Calculated properties

formula & case & method & remark & result \\
\hline
gaseous ZnMe(CF3)⁺ & doublet, cation of: methyl(trifluoromethyl)zinc & ωB97X-D3(BJ) & - & zero-point energy 1.332 eV \\
the reaction MoO2Cl* → MoOCl* + O* on Mo(321) & - & RPBE//rev-vdW-DF2 & - & activation barrier from the adsorbed reactant 0.32 eV \\
second intermediate in the aqueous cleavage of the B-N bond of B(OH)2-NHSiH3 (a cluster model of SiBN) by water (helped by H3PO4) & 3 further explicit waters, etchant at 1 mol/L, associative path; at this point: adduct & B3LYP-D4/C-PCM & - & B-N distance (bond to the leaving group) 1.638 Å \\
anatase-type TiO2 with Sn occupying 7 of the Ti sites in 8 formula units & one quasi-random cell, stress-free, space group P-42m, the ideal anatase cell's axes a ≤ b, single domain at 0 K and fixed strain & DFT-PBEsol & the same calculation in r2SCAN+rVV10 missed its lab check & permittivity between fields of ±1 MV/cm (along b) 12.9; polarization induced by 1 MV/cm (along b) 1.06 μC/cm²; energy density stored at 1 MV/cm (along b) 0.53 J/cm³ \\
SiO2 on Si(001) (model 4) & O atom (bonded to 2 Si at 1.61 Å with an angle of 142°; 2.5 Å into the amorphous SiO2 from the interface) in a stack & DFT-HSE06 & one small model of the interface & intrinsic-atomic-orbital (IAO) charge of O (ground state) -0.93 e \\
Hf2Si2O5N2 with an amorphous structure & reaction Hf-O + HF → Hf-F + H-O of one molecule with one Hf-O bond, at one 2.04 Å bond picked for a low transition state, with the attacked Hf bonded to 2 N and 3 O, and the leaving O to 3 Hf at angles of 100° and 143° to the bond & r2SCAN on r2SCAN+rVV10 geometries & barely checked against measurements; a learned potential made the glass; probably about 0.2 eV too low, to judge by coupled cluster on molecules; the search is unsure in glasses with a metal; the attacked bond doesn't fully break & transition-state energy (relative to the free gas and the empty glass) -0.60 eV; activation barrier (from the molecule's lowest state beside the bond) 0.11 eV \\
V_O near the orthorhombic Hf0.5Zr0.5O2(100)/amorphous SiO2 interface & 1.8 Å into the orthorhombic Hf0.5Zr0.5O2 from interface 1, at a site bonded to 2 Hf + 1 Zr & TASK & one site in one model; a metastable level in HSE06; the same calculation in HSE06 missed its lab check & transition level above valence band of orthorhombic Hf0.5Zr0.5O2 (+1/0) 3.56 eV; transition level above valence band of orthorhombic Hf0.5Zr0.5O2 (0/-1) 4.94 eV; transition level above valence band of orthorhombic Hf0.5Zr0.5O2 (-1/-2) 4.69 eV \\
Pt_6 on monolayer h-BN & unreacted with the surface & HSE06+D3(BJ)//r2SCAN+rVV10 & the same calculation in r2SCAN+rVV10 missed its lab check; the flat form isn't level & energy of the heaped or upright form less the flat-lying form -1.78 eV \\
Ge(111) surface with each topmost Ge atom bonded to one H atom & etch step (*Ge)GeI3 → *GeI + GeI2(g) (GeI2 leaving), 1.25 nm² cell & r2SCAN+rVV10 & - & zero-point correction to the activation barrier -0.02 eV; zero-point correction to the reaction energy (to the separated products) -0.03 eV \\
HCOO adsorbed on the Rh(111) surface with 1.9 preadsorbed Cp ligands per nm² & 1.57 nm² cell & RPBE//rev-vdW-DF2 & the same calculation in rev-vdW-DF2 missed its lab check on clean surfaces; the clean surface's cell may differ in width & change in adsorption energy from the clean surface (positive if weaker) -0.02 eV \\
AlN & interstitial hydrogen next to carbon at the nitrogen position, charge -1, spin 1/2, about Cs symmetry, nucleus: C with 1 H at 1.76 Å and 4 Al at 1.91 to 1.96 Å, part of the defect, 1.76 Å from the atom with the most spin & DD-PBE0 on HSE06 geometries & this charge is never the stable one & isotropic ¹³C hyperfine coupling a 108 MHz; axial ¹³C hyperfine coupling b (A∥ = a + 2b) 22.8 MHz; net spin on the atom (in its Voronoi cell) 0.243 electrons \\
adsorbed H atom on Si-precovered Ru(0001), Si precoverage 11.8 × 10¹⁴ cm⁻² & 1.02 nm² cell & rev-vdW-DF2 & the surface itself rearranges; the layer rearranges into a lower form than its reference & net Bader charge on the adsorbate -0.63 e; work function change on adsorption -0.08 eV; highest harmonic wavenumber of the adsorbate 2075 cm-1 \\
amorphous gallium zinc oxide with an atomic Ga:Zn ratio of 1:5 & O atom (bonded to 1 Ga and 2 Zn; 3.45 Å from the defect) at an O vacancy holding one H (charge +1; as H on metal; the missing O was bonded to 4 Zn; nearest metals Zn at 1.7 Å, Zn at 2.1 Å, Zn at 2.7 Å, Zn at 2.7 Å and Ga at 3.2 Å) & LAK on r2SCAN geometries & such values missed their lab check; a learned potential made the glass & quadrupole coupling C_Q of ¹⁷O 4.62 MHz \\
reactant-side complex along the gas-phase abstraction path from AlH(CH3)2 + CH3 to AlH(CH2)(CH3) + CH4 & doublet & r2SCAN-D4//ωB97X-D3(BJ) & not checked against measurements & enthalpy at 298 K relative to the separated reactants -30.0 kJ/mol \\
glassy In2O3 & In atom (bonded to 5 O and 1 H; to 6 O without the defect; 1.86 Å from the defect) at interstitial H (charge -1; as H on metal; nearest metals In at 1.8 Å, In at 1.9 Å, In at 3.2 Å, In at 3.3 Å and In at 3.4 Å) & DFT-r2SCAN & such values missed their lab check, which had only other elements; a learned potential made the glass; usually not the lowest form at this charge; includes a lasting rearrangement of the glass & quadrupole coupling C_Q of ¹¹⁵In 223 MHz; field-gradient asymmetry η 0.31 \\
Al2O3/GaN(0001) stack & Ga atom (bonded to 4 N at 1.95 to 1.97 Å; 3.7 Å from the defect's centre; 1.6 Å into the GaN from the interface at the N face (000-1) of GaN) at interstitial H (charge +1; 2.3 Å into the GaN from the interface at the N face (000-1) of GaN) in a stack & r2SCAN ΔSCF on HSE06 geometries & atoms' shifts narrowly missed their lab check; one small model of the interface; the glass has partly ordered & core-level Ga 2p binding-energy shift (relative to the mean line inside the GaN without the defect) 0.59 eV \\
hydroxylated m-ZrO2(-111) with 4.5 × 10¹⁴ bridging OH/cm² & tricarbonyl(trimethylenemethane)ruthenium adsorbed on a full inhibitor layer of butanethiol (bound by BuSH + OH* → C4H9S* + H2O; 3.0 per nm²), less one molecule per cell,, 1.33 nm² cell & r2SCAN+rVV10 & - & shortest distance from the molecule's O to the surface's Zr 2.49 Å; height of the precursor's Ru above the undisturbed layer's top heavy atom -0.5 Å; net Bader charge of the adsorbed molecule -0.02 e \\
amorphous Al2O3 surface bearing 7.2 OH groups per nm² & reaction GeH4 → GeH3* + H*, 1.11 nm² cell, gas at 10 Pa & transition-state theory on rev-vdW-DF2//r2SCAN+rVV10 & this method missed its lab check on sticking probabilities; includes a surface proton's move; one patch of a glass that a learned potential made; the product can fall back, so it assumes a further step that takes 1 s; the slab has a lower form; with estimated vibrations & log10 of the net rate per site in s⁻¹, ignoring competing reactions (150 °C) -20.3; log10 of the net rate per site in s⁻¹, ignoring competing reactions (250 °C) -18.6; log10 of the net rate per site in s⁻¹, ignoring competing reactions (350 °C) -17.5; log10 of the net rate per site in s⁻¹, ignoring competing reactions (450 °C) -16.7 \\
Si3Ge (P-4m2) with a substitutional Te concentration of 7.5×10²⁰/cm³ (6.25% of Ge lattice sites) & ordered alloy, periodic array of neutral dopants, at the undoped r2SCAN lattice, no spin-orbit coupling & LAK on r2SCAN geometries & the same calculation in HSE06 missed its lab check & optical effective mass along c (undoped host with as many electrons in rigid bands) 0.508 m_e; optical effective mass perpendicular to c (undoped host with as many electrons in rigid bands) 0.457 m_e \\
methylated amorphous SiO2 with 2.8 Si-CH3/nm² and 1.4 OH/nm² (model of SiOCH) & reaction O-H* + HfCp(OMe)3 → O-Hf(OMe)3* + CpH (HfCp(OMe)3 = (cyclopentadienyl)trimethoxohafnium), 1.45 nm² cell & r2SCAN+rVV10 & not checked against measurements; one patch of a glass that a learned potential made; the slab may have a lower form & reaction energy (from the separated reactants to the adsorbed products) -0.67 eV; reaction energy (from the separated reactants to the separated products) -0.30 eV; reaction energy (from the separated reactants to the separated products, with the surface annealed) -0.60 eV; desorption energy of the gaseous product 0.37 eV \\
W substituting for Cu at the Σ5 (310)[001] symmetric tilt grain boundary in θ-CuAl2 & one solute atom per 0.91 nm² & DFT-PBEsol & not checked against measurements; the solute relaxes over 1 Å off that site & segregation energy from a substitutional site in bulk CuAl2 (negative if bound) (most stable site) -0.05 eV \\
clean Cu(111) surface & reaction Ta(NMe2)5 → C10H29N5Ta* + H* (by C-H scission; Ta(NMe2)5 = pentakis(dimethylamido)tantalum) at a full inhibitor layer of butanethiol (bound by BuSH → C4H9S* + ½ H2; 6.1 per nm²), 1.48 nm² cell & rev-vdW-DF2//r2SCAN+rVV10 & not checked against measurements; a surface atom is drawn up, over an unknown barrier; from a constrained structure, not a true saddle & transition-state energy (relative to the separated reactants) 4.81 eV; activation barrier (from the adsorbed state) 5.28 eV; shift of the transition-state energy by the inhibitor (inhibited less uninhibited surface, each at its best site) 5.14 eV \\
gas-phase HCl activation by Rh(CH2CHCH2)(CO)2 through oxidative addition to yield RhH(CH2CHCH2)Cl(CO)2 & - & ωB97X-D3(BJ) & the path may end in a higher isomer of the product & Cl-H distance (broken bond, in the product) 3.99 Å; Cl-H Mayer bond order (broken bond, in the product) 0.06; Rh-Cl distance (new bond in the product) 2.44 Å; Rh-Cl Mayer bond order (new bond in the product) 0.81; Rh-H distance (new bond in the product) 1.55 Å; Rh-H Mayer bond order (new bond in the product) 0.83 \\
isolated neutral H–Sn atom pair & lowest electronic state found, positive if the Sn end is positive & scalar-relativistic r2SCAN & - & dipole moment (0.25 Å apart) 0.09 D; dipole moment (0.3 Å apart) 0.10 D; dipole moment (0.35 Å apart) 0.10 D; dipole moment (0.4 Å apart) 0.09 D; dipole moment (0.45 Å apart) 0.05 D; dipole moment (0.5 Å apart) 0.01 D \\
isolated neutral As–Kr atom pair & lowest electronic state found, positive if the Kr end is positive & scalar-relativistic r2SCAN & - & dipole moment (0.3 Å apart) 1.72 D; dipole moment (0.35 Å apart) 1.68 D; dipole moment (0.4 Å apart) -0.60 D; dipole moment (0.45 Å apart) 1.30 D; dipole moment (0.5 Å apart) 1.37 D; dipole moment (0.6 Å apart) 2.22 D \\
Rh(CH3CH(CH2)CH3)Cl2* + H* → RhCl2* + CH3CH(CH3)CH3* on the Al/Rh-terminated RhAl(110) surface & - & rev-vdW-DF2 & - & Rh-C distance in the transition state (breaking bond) 2.19 Å; C-H distance in the transition state (forming bond) 1.75 Å; magnitude of the transition state's imaginary frequency (rigid slab) 701 cm-1; net Bader charge on the adsorbate in the transition state -1.28 e; zero-point correction to the forward barrier -0.01 eV \\
the gas-phase ion-pair formation e⁻ + RuH(CO)3 → Ru(CO)3⁺ + H⁻ + e⁻ & - & B2GP-PLYP-D3(BJ)//ωB97X-D3(BJ) & not checked against measurements & thermochemical threshold energy at 0 K 9.61 eV \\
H3O⁺-assisted Si–C bond cleavage by HF in the low-k organosilicate cluster model Si(OSiH3)3-CH3 in aqueous solution & 3 further explicit waters, etchant at 1 mol/L, its parts already together, associative path & ωB97M-V/SMD//B3LYP-D4 & this method missed its lab check & gas-phase electronic part of the Gibbs energy barrier at 25 °C 96.1 kJ/mol; continuum solvation part of the Gibbs energy barrier at 25 °C 7.2 kJ/mol; zero-point part of the Gibbs energy barrier at 25 °C 9.1 kJ/mol; thermal enthalpy part of the Gibbs energy barrier at 25 °C -2.0 kJ/mol; entropic (-TΔS) part of the Gibbs energy barrier at 25 °C 63.7 kJ/mol \\
Si4O5N2 with an amorphous structure & one Ne atom, at one cell's bottleneck, in a ring of 7 Si, 2 N and 5 O atoms, centred 2.11 Å from the nearest atom of the undisturbed glass, closest contact Ne to N 2.31 Å & PBE0-D3(BJ) on r2SCAN+rVV10 geometries & not checked against measurements; a learned potential made the glass; the barrier is only a lower bound for its path; the top is approximate, as no saddle converged & barrier to permeation (highest point of the easiest path through the glass, relative to the free gas) 1.08 eV; barrier to diffusion (highest point of the easiest path through the glass, relative to the lowest site) 1.13 eV \\
amorphous ZrO2 film on amorphous Al2O3 & O atom (bonded to 3 Zr at 2.05 to 2.17 Å; 2.3 Å from the defect's centre; 0.8 Å into the amorphous ZrO2 from the interface) at interstitial H (charge -1; 0.1 Å into the amorphous Al2O3 from the interface) in a stack & HSE06 ΔSCF & atoms' shifts narrowly missed their lab check; one small model of the interface & core-level O 1s binding-energy shift (relative to the mean line inside the amorphous ZrO2 without the defect) -0.15 eV \\
bare anatase TiO2(101) & ordered monolayer of the thiol C8H18S (R-SH → RS* + H*, R = octyl, H* on a surface anion) & optB88-vdW on rev-vdW-DF2 geometries & not checked against measurements; a small difference, which magnifies errors; at one density or more, protons moved, so the layer isn't quite the equation's product & reaction energy per added molecule (on going from 2.58 to 3.45 per nm², negative if favourable) -1.6 eV; reaction energy per added molecule (on going from 3.45 to 5.17 per nm², negative if favourable) -1.7 eV \\
gaseous HfHF2 & name: difluorohydridohafnium & ωB97M-V//ωB97X-D3(BJ) & - & change in the cation's energy on relaxing from the neutral's geometry -0.47 eV; change in the anion's energy on relaxing from the neutral's geometry 0.00 eV \\